rVV10+U gives fluorite NpO2 (remark: doubtful) a G_H of 78.37 GPa, an E_VRH of 207.8 GPa, an elastic constant C11 of 369.2 GPa, an elastic constant C12 of 113.6 GPa, an elastic constant C44 of 55.86 GPa and a VRH Poisson's ratio of 0.326.
r2SCAN gives Pd3Se2 [R32] a volume per atom of 18.9 Å3/atom.
r2SCAN+D3(BJ) gives C4H9NO2Se [P-1] an a-axis lattice constant of 5.181 angstrom, a b of 5.463 angstrom, a cell length c of 11.47 angstrom, a calculated density of 2.011 g/cm3, a mean nearest-neighbour distance of 1.152 angstrom and a minimum distance from Se to its nearest neighbors of 1.468 angstrom.
PBEsol+DMFT predicts that Li2PbCrO4 [I-42m] has a max. long-lived d moment (PM state) of 1.861 μ_B and a largest equal-time local magnetic moment of any d shell of 2.226 μ_B.
r2SCAN+D3(BJ) predicts that hcp Ar [P63/mmc] has an elastic constant C33 of 6.73 GPa, an elastic constant C44 of 1.64 GPa and a VRH Poisson's ratio of 0.249. Experiment gives Ar (solid, Fm-3m) a Poisson's ratio of 0.25 (0 K, sonic).
WC predicts that YGa3Al2N6 [C222] has an effective mass of electrons of 0.24 mₑ.
HSE06 predicts that NbCu2CoAl2 [Pmma] (-1% uniaxial strain along [010]) has a volume per atom of 13.1 Å3/atom.
PBEsol gives MgCd3Te4 [P-4m2] a directionally averaged hole effective mass (harmonic mean) of 0.210 mₑ, a G_H of 13.44 GPa, an E_VRH of 36.27 GPa, an elastic constant C11 of 62.56 GPa and an elastic constant C12 of 24.19 GPa.